{"formula": "Ba2PdGa2", "sg": "C2/m, No. 12", "xc": "LDA", "density of electronic states g(E) within roughly 0.2 eV on either side of the Fermi level [states/eV per atom]": 0.742}
{"formula": "Cs2TlAs", "sg": "Amm2, No. 38", "xc": "MACE-MPA-0 (machine-learned potential)", "remark": "without LO-TO splitting", "maximum zone-center phonon frequency (no LO-TO splitting) [cm⁻¹]": 122}
{"formula": "RhCuAl2", "sg": "Fm-3m", "case": "neutral Cu-on-Al antisite, 32-atom cell, from the pure elements", "xc": "PBEsol", "remark": "doubtful", "ΔEf [eV]": 0.84}
{"formula": "Hf4SiN2", "sg": "Cmcm", "xc": "MS-B86bl", "density of electronic states g(E) within roughly 0.4 eV on either side of the Fermi level [states/eV per atom]": 0.359}
{"formula": "TiAu4", "sg": "C2/m, No. 12", "xc": "r2SCAN", "lattice parameter a [Å]": 9.227, "b [Å]": 3.980, "lattice parameter c [Å]": 6.525}
{"formula": "TaSn2S3Se3", "sg": "P3m1, No. 156", "case": "Br incorporated on the Se sublattice (site 1 of 3), 16.7% Br", "xc": "rVV10", "density of electronic states g(E) within roughly 0.4 eV on either side of the Fermi level [states/eV per atom]": 0.366}
{"formula": "NaMg2InSe4", "sg": "Ama2, No. 40", "xc": "PBEsol", "strong-absorption onset (α = 10 μm⁻¹) [eV]": 2.662, "R(589 nm) [%]": 20.86, "589 nm refractive index": 2.659, "extinction coefficient k at 589 nm": 0.230, "193 nm refractive index": 1.948, "extinction coefficient k at 193 nm": 1.632}
{"formula": "Ca2Au3Ga4Al", "sg": "P-4m2, No. 115", "case": "neutral Ga vacancy (site 1 of 3), 30-atom cell, from the pure elements", "xc": "PBEsol", "ΔEf [eV]": 1.22}
{"formula": "Zr3V3C", "sg": "Fd-3m, No. 227", "case": "Si incorporated on the C sublattice, 1 in 4", "xc": "r²SCAN-L", "density of electronic states g(E) within roughly 0.4 eV on either side of the Fermi level [states/eV per atom]": 1.303}
{"formula": "ZrTeS2", "sg": "Pm, No. 6", "xc": "r²SCAN+D3(BJ)", "ρ [g/cm³]": 4.998, "average nearest-neighbor distance ⟨dNN⟩ [Å]": 2.518, "lattice parameter a [Å]": 5.422, "b [Å]": 3.703, "lattice parameter c [Å]": 9.478, "interaxial angle β in the conventional cell [degrees]": 98.87}
{"formula": "MnCu3Al4", "sg": "P4/mmm, No. 123", "case": "neutral Cu vacancy (8-fold site), 32-atom cell, from the pure elements", "xc": "PET-OMat-S (machine-learned potential)", "ΔEf [eV]": 0.51}
{"formula": "Sc4FeGa", "sg": "C2/c, No. 15", "case": "(001)-oriented surface, 10.6 Å film", "xc": "r2SCAN", "density of electronic states g(E) within roughly 0.2 eV on either side of the Fermi level [states/eV per atom]": 0.993}
{"formula": "Ag2SnSTe2", "sg": "Cm, No. 8", "case": "Se incorporated on the Te sublattice, 1 in 12", "xc": "revPBE0", "remark": "doubtful", "theoretical largest spacing between adjacent energy levels near the Fermi level [eV]": 1.349, "theoretical electronic gap between occupied and empty levels [eV]": 1.349}
{"formula": "Sr2NH", "sg": "P-3m1, No. 164", "xc": "HSE06", "C44 [GPa]": 11.17, "νH": 0.259, "longitudinal wave velocity of the polycrystalline aggregate [km/s]": 4.203, "shear sound speed (polycrystalline) [km/s]": 2.397, "elastic-constant Debye temperature TD [K]": 293.6}
{"formula": "In2Po5", "sg": "C2/m, No. 12", "case": "2D form, 1 layer", "xc": "TASK", "VBM depth below vacuum [eV]": 4.73}
{"formula": "tetragonal Pt2Si", "case": "Sb incorporated on the Pt sublattice, 25% Sb", "xc": "HSE06", "density of electronic states g(E) within roughly 0.4 eV on either side of the Fermi level [states/eV per atom]": 0.326}
{"formula": "A15 V3Ge", "sg": "Pm-3n, No. 223", "case": "Ca incorporated on the vanadium sublattice, 1 in 24", "xc": "PBEsol", "density of electronic states g(E) within roughly 0.4 eV on either side of the Fermi level [states/eV per atom]": 1.158}
{"formula": "Ag2Si4BiAs5", "sg": "P1, No. 1", "xc": "PET-OMAD-S (machine-learned potential)", "formation energy [eV per atom]": 0.10}
{"formula": "CmAs", "case": "(001) surface slab, about 12 Å thick, with Y for the outermost Cm", "xc": "HSE06", "work function [eV]": 4.10}
{"formula": "ordered WSe0.5Te1.5", "sg": "Cm, No. 8", "case": "2D form, 3 layers", "xc": "r²SCAN+SOC", "remark": "doubtful", "EA [eV]": 3.55}
{"formula": "CuPS3", "sg": "C2/m, No. 12", "xc": "HSE06", "lattice parameter a [Å]": 10.56, "b [Å]": 6.596, "lattice parameter c [Å]": 7.824, "ρ [g/cm³]": 2.848, "average nearest-neighbor distance ⟨dNN⟩ [Å]": 2.093, "interaxial angle β in the conventional cell [degrees]": 125.3}
{"formula": "Ni3RhAl8", "sg": "Pm-3m", "xc": "HSE06", "density of electronic states g(E) within roughly 0.4 eV on either side of the Fermi level [states/eV per atom]": 0.337}
{"formula": "MnCu4Sn", "sg": "Cm, No. 8", "case": "neutral O at an interstitial site, 36-atom cell", "xc": "r2SCAN", "density of electronic states g(E) within roughly 0.4 eV on either side of the Fermi level [states/eV per atom]": 0.244, "spin polarization near the Fermi level [%]": 0.07, "cell spin magnetic moment [Bohr magnetons]": 0.155, "largest local spin magnetic moment μ_spin [Bohr magnetons]": 4.309}
{"formula": "ordered InSe0.5S0.5", "sg": "Pmn21, No. 31", "xc": "MACE-MPA-0+D3(BJ) (machine-learned potential)", "GH [GPa]": 17.59, "E_Hill [GPa]": 43.85, "νH": 0.246}